Simulation summary

ordered Bi$_{2}$P$_{2}$Te$_{0.5}$S$_{2.5}$ (P2/m) by DFT-PBE (remark: doubtful: it includes the strain energy of another functional's geometry) -> formation energy 0.15 eV atom⁻¹
rhombohedral GeSe (R3m), neutral O interstitial, 32-atom cell by DFT-PBE -> displacement d$_{max}$ of the most displaced host atom 0.841 angstrom
CsRbPb$_{2}$Sn$_{2}$O$_{7}$ (P3) by DFT-PBE (remark: doubtful: it includes the strain energy of another functional's geometry) -> formation energy -1.29 eV atom⁻¹
rutile GeO$_{2}$(001) (P4$_{2}$/mnm), d$_{slab}$ = 4.3 Å by PBE0@PBE -> electron affinity 5.80 eV
ZrTaC$_{2}$(11$\bar{2}$0) (R$\bar{3}$m), d$_{slab}$ = 9.6 Å by DFT (LDA) -> electronic density of states near the Fermi level (within about 0.2 eV) 0.380 states/eV per atom
InAlS3 (R32) by RPBE (remark: doubtful: it includes the strain energy of another functional's geometry) -> formation energy -0.63 eV atom⁻¹
Sb$_{2}$Se$_{3}$ (Pnma) by r2SCAN+rVV10 -> computed lowest direct bandgap 0.996 eV; vs expt.: smallest direct gap = 1.17 eV (orthorhombic, 298 K)
bcc Mo, substitutional W, W doping level: 6.25% by DFT-r2SCAN -> electronic density of states near the Fermi level (within about 0.4 eV) 0.614 states/eV per atom
FePd$_{2}$Co$_{3}$Ni$_{3}$ (P31m) by DFT (LDA) -> net magnetic moment μ 1.14 μB/atom
Mo$_{3}$GeSi$_{5}$ (Fmm2), neutral vacant Si site (next to 3 Ge, 5 Mo and 2 Si), cell size N$_{atoms}$ = 27 by DFT (LDA) -> electronic density of states near the Fermi level (within about 0.4 eV) 0.398 states/eV per atom
RuBr$_{3}$ (P6$_{3}$/mcm), neutral vacant Ru site, 24-atom cell, Ru-rich growth conditions by SCAN (remark: doubtful: it includes the strain energy of another functional's geometry) -> E$_{form}$ 1.92 eV
beta-Si$_{3}$N$_{4}$, neutral N interstitial, cell size N$_{atoms}$ = 28 by optB86b-vdW -> net spin magnetic moment per cell 1 μB, largest single-site spin moment (m$_{max}$) 0.466 μB
CaMg$_{14}$Nb (P$\bar{6}$m2), neutral vacant Mg site (next to 2 Ca and 10 Mg), cell size N$_{atoms}$ = 48 by DFT-PBE -> electronic density of states near the Fermi level (within about 0.4 eV) 0.523 states/eV per atom
Al5As4Sb (I-4m2) by MACE-MPA-0 (machine-learned potential) -> compression modulus 74 GPa
ZrWC$_{2}$, (11$\bar{2}$0)-oriented slab, roughly 9 angstroms thick, using the ordered phase's crystallographic axes, outermost tungsten atoms replaced by titanium by DFT-PBEsol -> net magnetic moment μ 0.01 μB/atom
WSSe (P$\bar{3}$m1), 2D form, 3-layer slab by PBE+D3(BJ) (remark: doubtful) -> electron affinity 4.30 eV
rock-salt SrS (Fm-3m), (001) surface, 9.0 Å film by PBE+D3(BJ) -> surface energy per unit area 0.59 J/m²
CdBe4SSe4 (Imm2), neutral Se vacancy (3-fold site), 30-atom cell by HSE06@PBE -> computed width of the largest electronic gap close to E$_{F}$ 3.006 eV, computed electronic gap between occupied and empty levels 3.006 eV
SnSSe (C2/m) by PBE+D3(BJ) -> average interlayer spacing 5.944 angstrom
ordered GeSe$_{0.5}$Te$_{0.5}$ (P3m1), neutral vacant Ge site (site 6 of 6), 36 atoms per supercell, pure elements as reference by DFT-r2SCAN -> E$_{form}$ 0.53 eV
LiSbSe$_{2}$ (P2$_{1}$/m) by DFT-PBE -> minimum interatomic distance 2.534 angstrom
HfTi$_{2}$SnO$_{8}$ (P3m1) by MACE-MPA-0 (machine-learned potential) -> formation energy -2.81 eV atom⁻¹
4H-ZnSe(10$\bar{1}$0) (P6$_{3}$mc), d$_{slab}$ = 10.3 Å by DFT (LDA) (remark: doubtful: it includes the strain energy of another functional's geometry) -> surface energy per unit area 0.65 J/m²; vs expt.: ZnSe (F-43m): surface energy = 0.6 J/m² ((110) face, fracture energy, fracture experiments)
fcc Ru, neutral Ru interstitial, 27 atoms per supercell, pure elements as reference by AM05 (remark: doubtful: it includes the strain energy of another functional's geometry) -> E$_{form}$ 7.87 eV